compound  space group  case  theory  result
tetragonal CoCu9Pt2  P4/mmm  -  MACE-MPA-0 (machine-learned potential)  volume per atom 13 Å^3/atom
tetragonal Cs2GeI6Sn  P4/m  -1% uniaxial strain along [100]  PET-OMAD-S (machine-learned potential)  volume per atom 42 Å^3/atom
monoclinic GePb2Si5  Cm  -  PET-OMat-S (machine-learned potential)  lowest zone-centre optic mode frequency (negative when imaginary) 39.60 cm⁻¹
AuScTe2  R3m  -  PBE  c13 2.41 GPa; c33 7.93 GPa; c44 1.84 GPa; Hill-averaged Poisson ratio 0.321; polycrystalline longitudinal sound velocity 1.678 km/s; aggregate shear-wave velocity V_S 0.862 km/s
TlInN2  P3m1  -  PET-MAD-S 1.6 (machine-learned potential)  VRH shear modulus G 43.56 GPa; VRH Young's modulus 116.3 GPa; c11 183.0 GPa; c12 95.75 GPa; c13 76.76 GPa; c33 192.1 GPa
trigonal N2PV6  P-31m  +4.5% shear strain between [11-20] and [1-100]  PBE  N(E) within ~0.2 eV of E_F 0.735 states/eV per atom
trigonal SeTeZn2  P3m1  -  PET-OMAD-S (machine-learned potential)  lowest zone-centre optic mode frequency (negative when imaginary) 44.48 cm⁻¹
monoclinic PtS2Se2Ti  P2/m  -  PBE+D3(BJ)  ΔH_f -0.8 eV atom⁻¹